First-principles data

* 4H-SiC (P63mc, No. 186), v_Si, 4H polytype, charge -3, spin 1/2, on the quasi-cubic site of Si, about Cs symmetry, nucleus: C with 3 Si at 1.78 to 1.79 Å, 3.39 Å from the atom with the most spin: PBEsol on HSE06 geometries (remark: a mean over unlike nuclei or directions; rough, as it's sensitive to the k-mesh) isotropic HFCC for ¹³C -0.94 MHz, dipolar ¹³C hyperfine coupling constant T (A∥ = a_iso + 2T) 0.94 MHz
* C (Fd-3m, No. 227), N_i, charge 0, spin 1/2, about C2v symmetry, nucleus: C with 4 C at 1.50 to 1.55 Å, 2.22 Å from the atom with the most spin, mean of 4 alike: PBEsol on HSE06 geometries isotropic HFCC for ¹³C 35.2 MHz, dipolar ¹³C hyperfine coupling constant T (A∥ = a_iso + 2T) 3.67 MHz, net spin within the atom's Voronoi cell 0.032 electrons